1T-silicon ditelluride in No. 164, Se_Si center, x_Se = 11.1% | r2SCAN+D3(BJ) | lattice constant a: 3.807 Å | lattice constant c: 6.710 Å | mean distance from the doped site to its 6 nearest neighbours: 2.846 Å | change in volume per atom: 1.056 %
PtIn₂ in No. 225, Ga_In center, x_Ga = 6.25% | DFT (r2SCAN) | lattice constant a: 6.378 Å | mean distance from the doped site to its 4 nearest neighbours: 2.681 Å | change in volume per atom: -1.200 %
La₉InAl₂ in No. 123, Y_La center (site 3 of 4), 1/18 substitution | DFT (r2SCAN) | lattice constant a: 4.984 Å | lattice constant c: 15.15 Å | mean distance from the doped site to its 12 nearest neighbours: 3.499 Å | change in volume per atom: -0.534 %
L12 Pd₃Sn in No. 221, Fe_Pd center, 1/24 substitution | DFT (r2SCAN) | lattice constant a: 3.998 Å | mean distance from the doped site to its 12 nearest neighbours: 2.806 Å | change in volume per atom: -0.304 %
Mn₂Ni₅Si in No. 55, Co_Mn center, 1/8 substitution | DFT (r2SCAN) | lattice constant a: 4.960 Å | lattice constant b: 9.817 Å | lattice constant c: 3.693 Å | mean distance from the doped site to its 12 nearest neighbours: 2.506 Å | change in volume per atom: -0.524 %
Ca₂GdO₃ in No. 12 | DFT (PBEsol) | lattice constant a: 5.837 Å | lattice constant b: 3.367 Å | lattice constant c: 8.365 Å
TiPt₂S₃Se₃ in No. 8 | r2SCAN+D3(BJ) | lattice constant a: 13.21 Å | lattice constant b: 3.568 Å | lattice constant c: 8.101 Å
Li2PbGeS3Se in Cm | DFT (r2SCAN) | lattice constant a: 8.000 Å | lattice constant b: 9.237 Å | lattice constant c: 6.128 Å